First-principles data

Formula	Symmetry	System	Theory	Volumetric strain [%]
Ta2O5 (tantalum oxide)	I4/mmm, No. 139	external pressure of 2.5 GPa	DFT-PBE	-1.721
ordered Zr0.5Ti0.5S2	P-4m2, No. 115	external pressure of 4 GPa	DFT (LDA)	-3.437
Sr2TiSnO6 (strontium titanium tin oxide)	P4/mmm, No. 123	external pressure of 3 GPa	DFT-PBEsol	-1.679
ordered Hf0.25Zr0.75S2	P-4m2, No. 115	external pressure of 6 GPa	DFT-PBEsol	-5.105
V4P2O	P-6m2, No. 187	external pressure of 10 GPa	DFT-PBEsol	-4.667
Mn3FeGe4	R3	at 6 GPa	DFT-PBE	-3.564
Cd2AsI	P-6m2, No. 187	external pressure of 2 GPa	DFT-r2SCAN	-4.041
CuSn2ZnO4	P4mm	at 4 GPa	r2SCAN+rVV10	-6.846